First-principles data

Rb₄Fe₃ZnF₁₂ [No. 166] by DFT (r2SCAN) => theoretical gap between occupied and unoccupied bands at the sampled k-points (may overestimate the band gap, reported as 0 below 0.1 eV) 0.00 eV
Ca₃FeTa₂O₉ [No. 5] by DFT (r2SCAN) => theoretical gap between occupied and unoccupied bands at the sampled k-points (may overestimate the band gap, reported as 0 below 0.1 eV) 0.94 eV
Sc₄FeAu₉Si₇ [No. 174] by DFT-PBE => theoretical gap between occupied and unoccupied bands at the sampled k-points (may overestimate the band gap, reported as 0 below 0.1 eV) 0.00 eV
BaSr₂VO₅ [No. 140] by DFT (r2SCAN) => theoretical gap between occupied and unoccupied bands at the sampled k-points (may overestimate the band gap, reported as 0 below 0.1 eV) 0.00 eV
PtFe₃Mn₄O₁₂ [No. 2] by DFT (r2SCAN) => theoretical gap between occupied and unoccupied bands at the sampled k-points (may overestimate the band gap, reported as 0 below 0.1 eV) 0.53 eV
SnFe₂F₆ [No. 136] by PBE+U => theoretical gap between occupied and unoccupied bands at the sampled k-points (may overestimate the band gap, reported as 0 below 0.1 eV) 3.60 eV
Co₃Nb₄O₁₃ [No. 160] by PBE+U => theoretical gap between occupied and unoccupied bands at the sampled k-points (may overestimate the band gap, reported as 0 below 0.1 eV) 2.36 eV
Gd₃Si₂O₈Cl [No. 15] by PBE+U => theoretical gap between occupied and unoccupied bands at the sampled k-points (may overestimate the band gap, reported as 0 below 0.1 eV) 5.24 eV
Eu₂CdB₂O₆ [No. 12] by PBE+U => theoretical gap between occupied and unoccupied bands at the sampled k-points (may overestimate the band gap, reported as 0 below 0.1 eV) 1.00 eV
GdCr₆Ge₆ [No. 191] by PBE+U => theoretical gap between occupied and unoccupied bands at the sampled k-points (may overestimate the band gap, reported as 0 below 0.1 eV) 0.00 eV
SrEu2As4 [Fdd2] by PBE+U => theoretical gap between occupied and unoccupied bands at the sampled k-points (may overestimate the band gap, reported as 0 below 0.1 eV) 0.34 eV
La₂Fe₂AlSn [No. 62] by DFT-PBE => theoretical gap between occupied and unoccupied bands at the sampled k-points (may overestimate the band gap, reported as 0 below 0.1 eV) 0.00 eV